Calculated properties

| formula | functional | remark | minimum energy thermochemically required for the reaction at 0 K [eV] |
|---|---|---|---|
| gas-phase dissociative electron attachment e⁻ + Mo(NtBu)2H2 → Mo(NtBu)H2⁻ + NtBu | PBE0-D3(BJ)//ωB97X-D3(BJ) | not checked against measurements; the double hybrid and the other functionals disagree | 3.88 |